Cd_Te in hexagonal gallium(II) telluride (P6₃/mmc, no. 194) (1 in 16) was studied in PET-OMat-S+D3(BJ) (machine-learned potential), where its ΔE_sub equals 2.1 eV.

Nb substituting for Ti (next to 8 Ti and 4 Zn) in Ti4AuZn (P4/mmm) (1 in 16) was studied in r2SCAN+SOC, where its ΔE_sub equals 0.4 eV.

Cl_O (site 2 of 3) in α-BaZrP₂O₈ (C2/m, no. 12) (1 in 32) was studied in LDA (remark: doubtful: it includes the strain energy of another functional's geometry), where its ΔE_sub equals 4.5 eV.

Fe_Si in gamma-pentaniobium trisilicide (1 in 12) was studied in r2SCAN+rVV10, where its ΔE_sub equals 2.4 eV.

Al_Zn in Mg₅Zn (Pmmm, no. 47) (1 in 12) was studied in PET-OMAD-S (machine-learned potential), where its ΔE_sub equals 0.3 eV.

Mn_Cu in YCuW₂O₈ (P2/c, no. 13) (1 in 4) was studied in HSE06 (remark: doubtful: it includes the strain energy of another functional's geometry), where its ΔE_sub equals -1.3 eV.

Zr_Ti in Ti₃NbN₄ (Pm3̄m, no. 221) (1 in 12) was studied in r2SCAN, where its ΔE_sub equals 0.3 eV.

Within PBEsol, Ta_Nb (5-fold site) in Ba₂Nb₅O₉ (P4/mmm, no. 123) (1 in 10) is found to have a ΔE_sub of 0.0 eV.

Pb substituting for Ga (site 2 of 3) in La2IrPt3Ga4 (C222) (1 in 12) was studied in PET-OMAD-S (machine-learned potential), where its ΔE_sub equals 1.2 eV.

S substituting for Sb in BaZn2Sb2 (I4/mmm) (1 in 10) was studied in SevenNet-0 (machine-learned potential), where its ΔE_sub equals -0.6 eV.

Cd substituting for Ag in Zr5AgSn3 (P63/mcm) (1 in 4) was studied in PBEsol, where its ΔE_sub equals -0.1 eV.

Sn_Ti (site 1 of 2) in HfTi₂VN₄ (P4mm, no. 99) (1 in 8) was studied in r2SCAN+D3(BJ)-ATM (remark: doubtful: the cells may be in different spin or electronic states, so their differences needn't come from the stated change), where its ΔE_sub equals 5.6 eV.

Lu_La in lanthanum zirconate pyrochlore (1 in 8) was studied in AM05 (remark: doubtful: it includes the strain energy of another functional's geometry), where its ΔE_sub equals 0.5 eV.

Cd_Cu in Mg₂IrCuO₆ (R3, no. 146) (1 in 4) was studied in r2SCAN+rVV10, where its ΔE_sub equals -0.5 eV.

Ba substituting for La in LaNiGa3 (I4mm) (1 in 5) was studied in r2SCAN+SOC (remark: doubtful: it includes the strain energy of another functional's geometry), where its ΔE_sub equals 1.5 eV.

Zr_Sc in ScTiNi (Pnma, no. 62) (1 in 8) was studied in r2SCAN, where its ΔE_sub equals 0.2 eV.

Within SevenNet-l3i5 (machine-learned potential), Ni substituting for Ag in BaAgSb (P63/mmc) (1 in 8) is found to have a ΔE_sub of 0.6 eV.

La substituting for Sr (18-fold site) in Sr3Ag9In2 (C2/m) (1 in 6) was studied in rMS-RPBEl (remark: doubtful: it includes the strain energy of another functional's geometry), where its ΔE_sub equals 0.0 eV.

Cu_Pt in IrCo₂Pt (P4/nmm, no. 129) (1 in 8) was studied in r2SCAN, where its ΔE_sub equals 0.2 eV.

Sb_Te (site 1 of 2) in Pb₅SSe₂Te₂ (Fmm2, no. 42) (1 in 6) was studied in SevenNet-0 (machine-learned potential), where its ΔE_sub equals 0.9 eV.

Pb substituting for In in Ca5In (P4/mmm) (1 in 4) was studied in r2SCAN (remark: doubtful), where its ΔE_sub equals -0.3 eV.

Within r2SCAN, P substituting for Ge (site 2 of 3) in Sn2Ge3 (C2/m) (1 in 18) is found to have a ΔE_sub of 0.6 eV.

Within LDA, Bi substituting for Ti (site 2 of 2) in Zr4Ti3N7 (P-1) (1 in 6) (remark: doubtful: it includes the strain energy of another functional's geometry) is found to have a ΔE_sub of 8.6 eV.

Within optB88-vdW, Sn_As in SrRh₆GeAs₃ (P6̄m2, no. 187) (1 in 9) (remark: doubtful: it includes the strain energy of another functional's geometry) is found to have a ΔE_sub of 0.4 eV.

Gd_Y in Y₂ScIn₃Se₆ (C2/m, no. 12) (1 in 6) was studied in MACE-MPA-0 (machine-learned potential), where its ΔE_sub equals 0.1 eV.

Hf_W (next to 4 Ta and 4 W) in Ta₂W₅ (R3̄m, no. 166) (1 in 20) was studied in AM05 (remark: doubtful: it includes the strain energy of another functional's geometry), where its ΔE_sub equals 0.7 eV.

Within HSE06, Pb substituting for In in Sc3Pd2In3 (P-62m) (1 in 9) is found to have a ΔE_sub of 0.2 eV.

Si_Ge (4-fold site) in CeIrGe₃ (I4mm, no. 107) (1 in 15) was studied in LDA (remark: doubtful: it includes the strain energy of another functional's geometry), where its ΔE_sub equals -0.3 eV.

H_N in ε-tricobalt nitride (1 in 6) was studied in MS1 (remark: doubtful: it includes the strain energy of another functional's geometry), where its ΔE_sub equals -0.8 eV.

Bi_Se (next to 3 Mo) in NbMoS₃Se (Cm, no. 8) (1 in 6) was studied in r2SCAN+D3(BJ), where its ΔE_sub equals 2.0 eV.

Ag_Na (6-fold site) in Fr₂Na₃I₅ (C2/m, no. 12) (1 in 9) was studied in HSE06 (remark: doubtful: it includes the strain energy of another functional's geometry), where its ΔE_sub equals 2.3 eV.

Mn_S (site 1 of 3) in zirconium trisulfide (ZrS₃) (P2₁/m, no. 11) (1 in 24) was studied in vdW-DF-C09 (remark: doubtful: it includes the strain energy of another functional's geometry), where its ΔE_sub equals 1.3 eV.